## W(CH₃)(ads) + H(ads) → W(ads) + CH₄(ads) on Si-terminated tetragonal WSi₂(112)
optB88-vdW//rev-vdW-DF2 results
remark: this method puts whole depositions too far uphill
ΔE of reaction with adsorbates at infinite separation: 0.88 eV

## CsCl-type AlPd, (001) top surface, current in that plane and perpendicular to [100], single crystal with fully diffuse surfaces
r2SCAN + a Boltzmann size-effect model results
remark: not checked against measurements; its bulk resistivity comes from a calculation that missed its lab check
electrical resistivity at T = 295 K for a square cross-section interconnect line with 5 nm width: 24.7 uOhm cm
electrical resistivity at T = 295 K for a square cross-section interconnect line with 10 nm width: 16.8 uOhm cm
electrical resistivity at T = 295 K for a square cross-section interconnect line with 20 nm width: 12.3 uOhm cm

## the aqueous cleavage of the B-F bond of [B(OH)2F-F]⁻ by OH⁻, 3 further explicit waters, etchant at 1 mol/L, dissociative path
PBE0-D3(BJ)/SMD//B3LYP-D4 results
remark: this method missed its lab check; continuum solvation is poor at so high a charge
free energy of activation ΔG_act (25 °C, max. rise from reactants or any prior minimum): 75.1 kJ/mol
common logarithm of the transition-state theory (TST) rate per bond per second in 1 molar etchant at 25 °C: -0.4

## CH2C(C)CH2 adsorbed on Si-terminated tetragonal MoSi2(112)
RPBE//rev-vdW-DF2 results
remark: the same calculation in rev-vdW-DF2 missed its lab check
formation energy relative to CH₄(g) and H₂(g): 4.98 eV

## *SiHI₃ → *SiI₃ + *H on Mo₃Si(110) (Si-terminated)
optB88-vdW//rev-vdW-DF2 results
remark: not checked against measurements
ΔE of reaction with adsorbates at infinite separation: -0.04 eV

## zinc blende Al0.67Sc0.33N with Lu on 8.33% of the cation sites, stress-free, one quasi-random Al28Sc16Lu4N48 cell
HSE06 on r2SCAN+rVV10 geometries results
remark: not checked against measurements
VBM position with the wurtzite VBM as zero, anion-aligned: -0.08 eV
CBO with respect to the wurtzite phase (anion-aligned, positive if higher than in wurtzite): -0.73 eV

## [Ce(C₂H₄O₂)(OH)(H₂O)₇]³⁺(aq), capped square antiprismatic, singlet, ligand bound by 1 carboxyl O, protonated at carboxyl O; ligand, in any protonation state: acetate
B3LYP-D4/C-PCM with 12 explicit outer waters results
average Ce–O(carboxyl) bond length: 2.606 Å
Ce–O(H) bond length (avg.): 2.060 Å
average cerium–water bond length: 2.536 Å
number of H-bonds donated by the solute to the outer waters: 13
number of H-bonds accepted by the solute from the outer waters: 4

## amorphous Al₂O₃ with a surface OH density of 7.2 nm⁻², Cl atom (in Cl2Si; bonded to Si; one of 2 alike) of reacted SiCl2 (turned into Cl2HOSi (with OH from the slab, on Al)), coverage 0.90 per nm²
r2SCAN+rVV10 results
remark: one small patch, and a learned potential made the glass; the surface is metastable, as it has a lower form; other products may be lower
r(Cl-Si): 2.09 Å
z − z(top heavy atom of the adsorbate-free surface): 1.0 Å

## β-gallium oxide in C2/m, iron-on-gallium substitution, octahedral Ga site, charge +2, 3 unpaired electrons, no free-carrier scattering, 1e20 defects/cm³
PBEsol (partly with r2SCAN force constants) + T-matrix and Boltzmann transport results
remark: the same calculation in r2SCAN missed its lab check on dopants that give free carriers; the defect's scattering is probably a little low; leaves out scattering by the defect's spin or reorientation; the change in the bonds probably reaches beyond the atoms calculated; the longest shear waves are probably too slow; sensitive to a small gap between the defect's levels
defect contribution to the mean phonon scattering rate at 1 THz: 0.66 ns⁻¹

## amorphous In-Ga-Zn oxide (In:Ga:Zn = 5:1:6), Zn atom (neighbours O at 1.90, 1.92 and 1.92 Å; nearest metal In at 2.73 Å; 1.96 Å from the defect) at an O vacancy (charge +1; the missing O was bonded to 2 In and 2 Zn; nearest metals Zn at 2.0 Å, In at 2.0 Å, In at 2.1 Å, Zn at 2.2 Å and Zn at 3.1 Å)
HSE06 on r2SCAN geometries results
remark: a learned potential made the glass; it may ionize in a larger cell; this form is never the stable one in HSE06
s-projected atomic spin population (PAW sphere): 0.038 electrons
p component of the local spin magnetization in the PAW sphere: 0.049 electrons
d-orbital spin population in the atom's PAW sphere: 0.009 electrons

## surface-bound AlCl₂F on aluminum-terminated Al₃Ta(110)
detailed balance with unit sticking on RPBE//rev-vdW-DF2 results
remark: the same calculation in rev-vdW-DF2 missed its lab check on binding energies
log10 k_des (s⁻¹) at 200 °C: 0.7
log10 k_des (s⁻¹) at 300 °C: 3.5
log10 k_des (s⁻¹) at 400 °C: 5.5

## O vacancy occupied by two H in amorphous Ga-Zn oxide with Ga:Zn = 1:5
HSE06 results
remark: a learned potential made the glass; not checked against measurements
SD over sites of the vacancy-filling reaction energy per H atom, H₂ gas as source, charge 0 before and 0 after filling, EF = E_CBM: 0.30 eV
SD over sites of the vacancy-filling reaction energy per H atom, H₂ gas as source, charge +2 before and 0 after filling, EF = E_CBM: 0.39 eV

## the reaction NH2NH* → NH2* + NH* on Mo(110)
rev-vdW-DF2 results
remark: not checked against measurements
ΔE of reaction with adsorbates at infinite separation: -2.31 eV

## substrate-free Hf₀.₅Zr₀.₅O₂ film with a thickness of 2 cation layers, cut parallel to the (001) plane of the polar Pca21 crystal, polar axis c, Hf and Zr in alternate planes, with 2 × (O replaced by 2 F) on each face per 26 Å² cell, faces named by its polarization as cut
LDA on r2SCAN+rVV10 geometries results
remark: not checked against measurements
ΔE_bulk of the parent phase relative to the m-phase (P21/c): 43.9 meV per cation

## amorphous In-Ga-Zn-O (In:Ga:Zn = 10:1:1), O atom (bonded to 3 In; 3.33 Å from the defect) at an O vacancy holding one H (charge +1; as H on metal; the missing O was bonded to 3 In; nearest metals In at 1.8 Å, In at 2.2 Å, In at 2.3 Å, In at 3.2 Å and In at 3.6 Å)
HSE06 on r2SCAN geometries results
remark: such values missed their lab check; a learned potential made the glass
nuclear quadrupole coupling constant C_Q of ¹⁷O: 4.98 MHz

## clean MgO(100) surface, surface O atom (bonded to H and 5 Mg; donating an H bond to Br; 0.1 Å above the adsorbate-free surface's top heavy atom) beside reacted HBr (split into Br (on Mg) and H (on O)), coverage 0.71 per nm²
r2SCAN+rVV10 results
remark: other products may be lower
r(O-H): 1.01 Å
smallest bonded O–Mg distance: 2.10 Å
distance from O to its farthest bonded Mg neighbor: 2.33 Å
d(H···Br) of the donated H-bond: 2.06 Å